First-principles data

CaLaNiCu (Amm2, No. 38) was studied in r2SCAN, where its plasma frequency equals 3.57 eV, its Fermi-surface rms average of vF equals 3.76 ×10⁵ m/s, its product of electrical resistivity ρ and carrier mean free path λ equals 15.9 ×10⁻¹⁶ Ω m², its minimum plasma energy ħω_p equals 2.65 eV, its largest principal value of ωp equals 4.10 eV and its ρλ product along the best axis equals 12.7 ×10⁻¹⁶ Ω m².